First-principles data

DFT (PBEsol) run on RuAl [Pm-3m], [1-10] step on the (110) surface, stepped (4 4 -1) surface, terraces 11.9 Å across, non-reconstructed one-layer step, edge termination of second-lowest PBEsol formation energy with chemical potentials halfway between their limits, most undercoordinated atom Ru (7 neighbors), depleted in Al by 0.5 atoms per repeat length relative to bulk and terraces, mean for Ru with 10 neighbors inside a 3.09 Å radius finished: displacement Δz from the ideal bulk site along the outward normal of the vicinal surface = -0.03 Å, mean bond strain with respect to the bulk crystal = -0.9 %, centre of the occupied d band (εd − EF) = -1.91 eV